| Formula | System | Method | Remark | Result |
|---|---|---|---|---|
| the reaction Rh(C2H4)2(acac)* → Rh(C2H4)2* + acac* on Rh(111) precovered with 15.9 Zn per nm² | 1.57 nm² cell, acac: acetylacetonate | harmonic transition-state theory on optB88-vdW//rev-vdW-DF2 | the same calculation in rev-vdW-DF2 missed its lab check on clean surfaces' barriers; DFT didn't follow the whole path; may be too fast, as any rise to the separated fragments isn't counted | 200 °C forward rate constant, log10(k/s⁻¹) 5.4; 300 °C forward rate constant, log10(k/s⁻¹) 6.5; 400 °C forward rate constant, log10(k/s⁻¹) 7.4; log₁₀ of the surface reaction probability per collision from the gas phase at 300 °C -2.8 |
| reaction Ir(cod)(Cp)* → Ir(cyclo[CCH2CH2CHCHCH2CH2CH])(Cp)* + H* on Ir(111) precovered with 5.6 CO per nm² | 1.61 nm² cell, cod: 1,5-cyclooctadiene | harmonic transition-state theory on RPBE//rev-vdW-DF2 | may be too fast, as any rise to the separated fragments isn't counted; the reactant is unbound in this method, so this means little | 200 °C forward rate constant, log10(k/s⁻¹) -1.6; 300 °C forward rate constant, log10(k/s⁻¹) 1.0; 400 °C forward rate constant, log10(k/s⁻¹) 2.8 |
| the reaction Ru(cymene)(chd)* + O* → Ru(cyclo[CH2CHCHCHCHCH])(cymene)* + OH* on Ru(0001) precovered with 7.5 O per nm² | 1.59 nm² cell, chd: 1,3-cyclohexadiene, cymene: p-cymene | harmonic transition-state theory on r2SCAN+rVV10//rev-vdW-DF2 | the same calculation in rev-vdW-DF2 missed its lab check on clean surfaces' barriers; includes a transfer of charge that depends on the cell, and is probably overstated; may be too fast, as any rise to the separated fragments isn't counted | log10(k<sub>f</sub>/s⁻¹) at 200 °C, per site at unit coverages 8.0; log10(k<sub>f</sub>/s⁻¹) at 300 °C, per site at unit coverages 8.8; log10(k<sub>f</sub>/s⁻¹) at 400 °C, per site at unit coverages 9.3 |